Computed values

* Li6TeO6 in R-3, No. 148, (0001) in-plane biaxial strain of +3.6%: PET-OMAD-S (machine-learned potential) ΔE vs. the undeformed cell 9.840 meV atom⁻¹, average in-plane stress (tensile positive) 4.111 GPa
* SbNb2AsO10 in Pm, No. 6, (001) in-plane biaxial strain of +2.4%: DFT-PBE ΔE vs. the undeformed cell 13.44 meV atom⁻¹, average in-plane stress (tensile positive) 6.866 GPa